Computed values

| compound | space group | case | functional | result | measured |
|---|---|---|---|---|---|
| HfZr3Pd2 | P4mm | at 2 GPa | DFT-r2SCAN | lowest q = 0 optical phonon frequency ν_opt (minus sign if imaginary) 69.62 cm^-1 | - |
| Zr3N4 | R-3m | +0.8% biaxial strain in the (0001) plane | mBJ | calculated bandgap energy 1.6 eV | unstrained Zr3N4 (phase not stated): band gap = 2.2 eV (approximate value) |